DFT results

When the reaction O-H* + MoF6 → O-MoF5* + HF on fully OH-covered 4H-SiC(0001) with one OH on each top Si site (lateral cell area: 0.98 nm²) is calculated with r²SCAN+rVV10 (remark: this method missed its lab check on barriers; a higher saddle may lie on the way; an electron probably moves on adsorption; on the hexagonally stacked one of this polytype's two terraces), the activation energy from the adsorbed state is 0.20 eV.

We ran HSE06-D3(BJ)//r²SCAN+rVV10 with a CCSD(T) cluster correction on the reaction SiH3CH3(g) → SiH2CH3* + H* (dissociative adsorption) at the two atoms of one dimer (bare Si and bare Si) on otherwise Cl-covered Si(001)-2×1 (2.36 nm² cell) (remark: r2SCAN+rVV10 missed its lab check on barriers) and found that its activation barrier relative to the adsorbed state is 0.40 eV, its relative energy of the transition state (zero = separated reactants) is -0.34 eV and its E_a,rev is 2.17 eV.

We ran PBE0-D3(BJ) on r²SCAN+rVV10 geometries on the reaction Ta-O + HF → Ta-F + H-O of one molecule with one Ta-O bond in Ta2O5 in non-crystalline form (breaking one 2.06 Å bond, chosen for its low saddle-point energy, between an attacked Ta with 5 O ligands and a leaving O linking 2 Ta at an angle of 139°) (remark: barely checked against measurements; a learned potential made the glass; other bonds change too; probably about 0.2 eV too low, to judge by coupled cluster on molecules; the search is unsure in glasses with a metal; includes the molecule's move from another atom, where it may react more easily; next to no barrier is left with zero-point energy; the attacked bond doesn't fully break) and found that its activation barrier ΔE‡ referenced to the molecule's most stable precursor state at the bond is 0.04 eV.

We ran ωB97M-V//r²SCAN+rVV10 on the reaction PCl3 → PCl2* + Cl* (opening one of the surface's Si-O bonds) on dried non-crystalline SiO2 featuring exposed, strained Si sites and free OH groups at an areal density of 1.4 nm⁻² (lateral cell area: 1.45 nm²) (remark: r2SCAN+rVV10 missed its lab check on barriers; one patch of a glass that a learned potential made; the slab has a lower form) and found that its activation energy from the adsorbed state is 0.64 eV and its ΔE_TS (vs. separated reactants) is -0.03 eV.